Calculations on the Fe + Ag system (two neutral atoms in free space) (lowest-energy electronic solution found, vs. two non-interacting atoms) with scalar-relativistic MP2 (remark: not checked against measurements) yield an interatomic potential energy U(r) at r = 0.7 Å of 568.4 eV, an interatomic potential energy U(r) at r = 0.8 Å of 331.1 eV, an interatomic potential energy U(r) at r = 0.9 Å of 201.9 eV, an interatomic potential energy U(r) at r = 1 Å of 126.8 eV, an interatomic potential energy U(r) at r = 1.1 Å of 80.78 eV and an interatomic potential energy U(r) at r = 1.2 Å of 52.14 eV.